{"formula": "La4OsBr2Cl2", "sg": "C2/c", "case": "temperature: 300", "xc": "Boltzmann equation in PET-MAD, on a structure that the potential relaxed and DFT didn't", "wave-like tunneling fraction of κL at 300 K from the Boltzmann transport equation with a machine learning potential [%]": 27, "fraction of the scattering of heat-carrying phonons arising from four-phonon (4ph) processes at 300 K in a Boltzmann transport calculation with a machine learning interatomic potential (MLIP) [%]": 9, "Λ50 at 300 K (phonon BTE, MLIP) [nm]": 11.0}
{"formula": "P2S", "sg": "Fddd", "case": "temperature: 300", "xc": "Boltzmann equation in PET-MAD, on a structure that the potential relaxed and DFT didn't", "wave-like tunneling fraction of κL at 300 K from the Boltzmann transport equation with a machine learning potential [%]": 7, "fraction of the scattering of heat-carrying phonons arising from four-phonon (4ph) processes at 300 K in a Boltzmann transport calculation with a machine learning interatomic potential (MLIP) [%]": 9, "Λ50 at 300 K (phonon BTE, MLIP) [nm]": 11.7}